First-principles data

When CH3CH(CH3)NC(CH3)NC(CH)CH3 adsorbed on Co/Si-terminated CoSi(100) is calculated with rev-vdW-DF2 (remark: this method missed its lab check), the formation energy referenced to gas-phase CH4, NH3 and H2 is 6.35 eV.
When the gas-phase reaction Se(OiPr)2 → SeH(OiPr) + Me2CO is calculated with transition-state theory on ωB97M-V//PBE0-D3(BJ) (remark: not checked against measurements), the lg(k∞/s⁻¹) at T = 200 °C is -12.2, the lg(k∞/s⁻¹) at T = 300 °C is -7.7 and the lg(k∞/s⁻¹) at T = 400 °C is -4.5.
We ran HSE06 on an O_N center in disilicon dinitride oxide in Cmc21 (charge -2, spin 1/2, about C1 symmetry, nucleus: O with 2 Si at 1.60 to 1.66 Å, 1.66 Å from the atom with the most spin) (remark: this charge is never the stable one) and found that its isotropic ¹⁷O hyperfine constant A_iso is -28.6 MHz, its anisotropic ¹⁷O hyperfine coupling constant b (A∥ = a + 2b) is -4.13 MHz, its ¹⁷O NQCC is -4.95 MHz, its asymmetry parameter of the electric-field-gradient (EFG) tensor is 0.15, its atomic spin population (Voronoi partitioning) is 0.033 electrons and its s-orbital spin population in the atom's PAW sphere is 0.003 electrons.
We ran RPBE//r2SCAN+rVV10 on the reaction O-H* + HfCl4 → O-HfCl3* + HCl (first ligand exchange) on Ge(100)-(2×1), with one OH and one H on each dimer, and every OH on the same side of the row (1.28 nm² cell) (remark: not checked against measurements) and found that its pre-reaction adsorption energy, negative when bound is -0.13 eV, its overall reaction energy, from separated reactants to separated products is 0.36 eV, its ΔE_rxn from the separated reactants to the adsorbed products, prior to desorption is 0.45 eV and its ΔE_des of the gaseous product is -0.09 eV.
When a C vacancy near the interface of SiO2 on 4H-SiC(1-100) (5.6 Å inside the 4H-SiC as measured from interface 1, site with 4 bonds to Si) is calculated with HISS (remark: one site in one model; the same calculation in HSE06 missed its lab check), the thermodynamic charge-state transition energy (+2/+1) measured from the valence band top of 4H-SiC is 1.80 eV and the thermodynamic charge-state transition energy (+1/0) measured from the valence band top of 4H-SiC is 2.04 eV.
When the 24 Zn atoms in melt-quenched amorphous InGaZnO4 (quench rate 270 K/ps) (pristine, quenched model 8) is calculated with LAK on r2SCAN geometries (remark: such values missed their lab check; a learned potential made the glass), the mean abs(C_Q) of Zn-67 over all sites is 26.7 MHz, the mean abs(C_Q) of ⁶⁷Zn (19 sites, Zn–O CN = 4) is 26.8 MHz and the mean abs(C_Q) of ⁶⁷Zn (4 sites, Zn–O CN = 5) is 21.2 MHz.
We ran r2SCAN+rVV10//rev-vdW-DF2 on the (100) facet of RuAl, Al-terminated, with adsorbed Al atoms (A = 1.07 nm²) (remark: not checked against measurements) and found that its ΔEf per adsorbate at 0.9 nm^-2 vs. Al(s), mean is 1.05 eV and its ΔEf per adsorbate at 13.0 nm^-2 vs. Al(s), mean is 0.07 eV.
When polar o-Hf0.5Zr0.5O2 co-doped with cation-site Al (3.12%) and anion-site F (1.56%) (at zero stress, one Zr16Hf15AlO63F SQS realization, spatially uniform switching, roles of polar and spacer layers exchanged) is calculated with r2SCAN+rVV10, the anion switching displacement relative to the cations (mean) is 0.533 Å and the effective charge per anion over the polarization reversal path is -1.94 e.
We ran transition-state theory on optB88-vdW//r2SCAN+rVV10 on the reaction HfCp(NMe2)3 → C11H22HfN3* + H* (by C-H scission; HfCp(NMe2)3 = (cyclopentadienyl)tris(dimethylamido)hafnium) at a full inhibitor layer of hexanethiol (bound by HexSH → C6H13S* + ½ H2; 6.1 per nm²), less one molecule per cell, on bare W(110) surface (surface cell area 1.48 nm², p = 10 Pa) (remark: not checked against measurements; from a constrained structure, not a true saddle; the inhibitors move aside, over an unknown barrier; the reference layer relaxed to a lower form; with estimated vibrations) and found that its Arrhenius activation energy at 250 °C, relative to the adsorbed state is 6.05 eV, its log10 of the first-order rate constant for reaction of the adsorbed species, in s⁻¹, at 250 °C is -50.1 and its log10 of the reaction probability at 250 °C is -60.3.
When MoO2Cl2 adsorbed on a full inhibitor layer of ethanol (bound by EtOH + OH* → C2H5O* + H2O; 5.4 per nm²) on OH-terminated amorphous Al2O3 (7.2 OH nm⁻²) (surface cell area 1.11 nm², p = 10 Pa) is calculated with transition-state theory on optB88-vdW//r2SCAN+rVV10 (remark: not checked against measurements; one patch of a glass that a learned potential made; the slab has a lower form; with estimated vibrations), the log₁₀ of the equilibrium fractional surface coverage of the undissociated molecule at 400 °C, reactions excluded is -7.3.
When a Sc_Hf center in HZO in Cmmm is calculated with r2SCAN, the Q_Bader(Sc), q = -1 is 2.15 e.
We ran scalar-relativistic r2SCAN on an isolated pair of neutral H and Ar atoms (lowest electronic state found, spin-unrestricted) and found that its net number of unpaired spins at a separation of 0.25 Å is 1, its net number of unpaired spins at a separation of 0.3 Å is 1, its net number of unpaired spins at a separation of 0.35 Å is 1, its net number of unpaired spins at a separation of 0.4 Å is 1, its net number of unpaired spins at a separation of 0.45 Å is 1 and its net number of unpaired spins at a separation of 0.5 Å is 1.
We ran HISS on H_i in a-Ga-Zn-O (Ga:Zn = 1:5) (structure 7, 150 atoms per cell, EF = EC, μ = ½E(H2)) (remark: a learned potential made the glass; not checked against measurements) and found that its formation energy at the most stable site in charge state +1 is -0.76 eV and its formation energy at the energetically preferred site for net charge -1, taking only the hydride form for the -1 state is -0.16 eV.
When the reaction Si-CH3 + NH3 → Si-NH2 + CH4 of one molecule with one Si-CH3 bond in porous organosilicate glass (SiCOH) with two methyl groups to three Si (modelled as Si27C18O45H54) (at one 1.84 Å bond picked as typical, with the attacked Si bonded to 3 O and 1 C, and the leaving C to 3 H and 1 Si at angles of 109°, 111° and 112° to the bond, with the molecule beside it, before it reacts) is calculated with r2SCAN+rVV10 (remark: the glass is a bond-switching model), the Bader effective charge of the Si being attacked is 3.15 e, the leaving C Bader charge is -0.79 e, the QTAIM charge of the molecule's N atom is -1.20 e and the partial charge (Bader) on the transferred H is 0.38 e.
We ran ωB97M-V//ωB97X-D3(BJ) on the gas-phase dissociative ionization e⁻ + GaFI → GaF + I⁺ + 2 e⁻ (remark: not checked against measurements) and found that its minimum energy thermochemically required for the reaction at 0 K is 10.93 eV.
When polar orthorhombic (Pca21) ZrO2 with uncompensated vacancies on 6.25% of the O sites (stress-free, Zr32O60 cell) is calculated with r2SCAN+rVV10, the theoretical density is 5.989 g cm⁻³ and the ω_eff of the polar phonons is 317 cm^-1.